First-principles data

Crystal  Case  Functional  Remark  Work-function modification Δϕ due to the coating [eV]
bare Cu(111) surface  ordered monolayer of the phosphonic acid C12H24F3O3P (R-PO(OH)2 → RPO3H* + ½ H2, R = 12,12,12-trifluorododecyl), coverage 4.55 molecules nm⁻², 1 per surface cell  r2SCAN+rVV10 on rev-vdW-DF2 geometries  this kind of calculation missed its lab check; such changes were mostly too negative  -0.14